HSE06 on r2SCAN geometries predicts that a Ga atom (neighbours O at 1.79, 1.86 and 1.93 Å; H at 1.63 Å; nearest metal Ga at 3.28 Å; 1.63 Å from the defect) at an O vacancy holding one H (charge 0; as H on metal; the missing O was bonded to 2 Ga and 1 Zn; nearest metals Zn at 1.8 Å, Ga at 1.9 Å, Ga at 1.9 Å, Zn at 3.2 Å and In at 3.3 Å) in glassy InGaZnO₄ (remark: a learned potential made the glass; it may ionize in a larger cell; this form is never the stable one in HSE06) has a net s spin on the atom (in its PAW sphere) of 0.004 electrons, a net p spin on the atom (in its PAW sphere) of 0.009 electrons and a net d spin on the atom (in its PAW sphere) of 0.004 electrons.